First-principles data

When the vacancy-Ba pair (VO–BaHf) in m-hafnium(IV) oxide (O sublattice position coordinated by 3 Hf atoms, mean separation 2.08 Å, total spin magnetization 0 μB (charge state -2), 1 μB (charge state -3)) is calculated with DD-r²SCAN (remark: a lower electronic state was found; such values missed their lab check), the vertical electron photoionization energy of the defect in charge state -3 is 1.36 eV.
When a freestanding 0.2-nm-thick (11-20)-oriented thin film of Al3Cu2 in P-3m1, trigonal (thickness of 1 atomic plane) is calculated with RPBE on rescaled r²SCAN geometries (remark: not checked against measurements), the E − E_bulk per atom at 0 K is 0.853 eV atom⁻¹ and the surface excess energy based on nominal area at 0 K is 0.93 J/m^2.